Task: estimate the PBEsol result for the (11-20) MgLiH3 surface [No. 148] (5.0 Å thin film).
Answer: valence band maximum below the vacuum level 4.87 eV

Task: estimate the HISS result for the (010) Ga3InN3As surface [No. 8] (3.5 Å thin film).
Answer: valence band maximum below the vacuum level 6.31 eV

Task: estimate the PBEsol result for the (11-20) surface of LaLuO3 [P3m1] (7.5 Å film).
Answer: valence band maximum below the vacuum level 4.20 eV

Q: What does r2SCAN+D3(BJ)-ATM give for a sheet of ZrS2Br2 [P-1] (2 layers)?
A: The valence band maximum below the vacuum level is 6.34 eV.

Task: estimate the rVV10 result for a 2D form of SnHfS4 [No. 26] (layer count 2).
Answer: valence band maximum below the vacuum level 6.72 eV

Task: estimate the r2SCAN+rVV10 result for a sheet of CrOCl [Pmmn] (1 layer).
Answer: valence band maximum below the vacuum level 6.47 eV

Q: What does LDA give for a S_Te center in a sheet of ScTeI (1 of 12 replaced) (remark: doubtful)?
A: The valence band maximum below the vacuum level is 5.50 eV.

Q: What does r2SCAN+D3(BJ)-ATM give for the (100) surface of In3GaP4 [I-42m] (5.8 Å film)?
A: The valence band maximum below the vacuum level is 5.39 eV.

Task: estimate the HSE06 result for a (110) film of KNa2Sb (about 8 Å thick, with Li for the outermost Na).
Answer: valence band maximum below the vacuum level 3.66 eV

Q: What does PBEsol give for the (010) AlBiTe3 surface [No. 11] (4.1 Å thin film)?
A: The valence band maximum below the vacuum level is 5.45 eV.

Q: What does HSE06 give for the (11-20) CuGeAsS surface [No. 160] (7.6 Å thin film)?
A: The valence band maximum below the vacuum level is 5.59 eV.

Task: estimate the rev-vdW-DF2 result for a sheet of Pb2HgO2Cl2 [C2/m] (1 layer).
Answer: valence band maximum below the vacuum level 6.28 eV